DFT results

Compound; Symmetry; System; Functional; Result
Al3PAs2; Pm; -; hybrid DFT (HSE06); "unit cell dimension a 6.875 Å; unit-cell edge length b 3.969 Å; cell length c 9.717 Å"
Ti3GeC(110) slab; Cmcm; film thickness 9.1 Å; vdW-DF2; electron work function 3.91 eV
MgZnSn; Cmc21; In substituting for Zn, 1 in 8; GAM; DOS within ~0.4 eV of E_F 0.335 states/eV per atom
β-MoGe2; I4/mmm; Mn_Ge, 1 in every 18 substituted; DFT-PBEsol; ΔE_sub 1.29 eV
Sn2HgS3(100) slab; I4/mmm; film thickness 8.1 Å; hybrid DFT (HSE06); ionization potential 5.25 eV
La3AgO6(110) slab; P2/m; film thickness 6.4 Å; r²SCAN+D3(BJ)-ATM; E_vac − E_CBM 3.87 eV
SnGe2; Pmm2; -; optB88-vdW; DOS within ~0.4 eV of E_F 0.082 states/eV per atom
Hg3Zn2Te5; F222; I_Te (site 2 of 3), 1 in every 15 substituted; hybrid DFT (HSE06); "theoretical widest band gap in the vicinity of the Fermi level 0.609 eV; theoretical ε(lowest unoccupied) − ε(highest occupied) 0.000 eV"